Crystal  Symmetry  Theory  Result
Ta₆VOs  I4/mmm  r²SCAN  cell volume per atom 16.9 A^3/atom
K4MnAs2S8  P2/c  r2SCAN+rVV10  Bader partial charge averaged over K sites 0.83 e; Bader partial charge averaged over Mn sites 1.29 e; Bader partial charge averaged over As sites 1.20 e; Bader partial charge averaged over S sites -0.88 e
CrW₃(PO₄)₆  P1  r2SCAN+U  Bader partial charge averaged over Cr sites 2.06 e; Bader partial charge averaged over W sites 3.06 e; Bader partial charge averaged over P sites 3.92 e; Bader partial charge averaged over O sites -1.45 e
Cu₂PtS₄  Imma  r²SCAN  ħω_p (intraband, unscreened) 2.18 eV; minimum principal-axis bare plasma energy ħω_p,min 1.62 eV; ħω of the lowest plasmon 20.89 eV; absorptance averaged over the solar spectrum in the opaque limit 57 %; visible light transmittance of a 10 nm film 32 %; hyperbolic bandwidth 0.00 eV